{"compound": "Nb2CN", "space_group": "Cmc21", "system": "(110) surface, 8.2 Å film", "method": "DFT (PBEsol)", "electron work function [eV]": 3.03}
{"compound": "ZrSSe", "space_group": "Pmn2_1, No. 31", "system": "2D sheet, 3 layers", "method": "DFT (LDA)", "remark": "doubtful", "CBM depth below vacuum [eV]": 5.46}
{"compound": "Y3CoAlS7", "space_group": "P6_3, No. 173", "system": "neutral antisite aluminum on the yttrium sublattice, 24-atom cell, from the pure elements", "method": "SevenNet-l3i5+D3(BJ) (machine-learned potential)", "formation enthalpy [eV]": 3.73}
{"compound": "Rh4Co", "space_group": "I4/m", "method": "r²SCAN+rVV10", "total magnetic moment per atom [μB per atom]": 0.71}